[r²SCAN] rhombohedral BaThS₂ (R3̄m): formation energy = -2.15 eV/atom
[r²SCAN] Cs2Rb2Ge4Ta2O15 (C2): bulk modulus K = 51 GPa
[an optimally tuned hybrid (PBE-based)] ferroelectric LiTaO3 (R3c): tuned percentage of short-range HF exchange = 25.7 %, ⟨r²⟩ − ⟨r⟩² of the Wannier function used for tuning = 1.07 Å²
[HSE] MgCdS2 (I-42d): calculated minimum direct energy gap = 3.27 eV, calculated Eg (with SOC) = 3.25 eV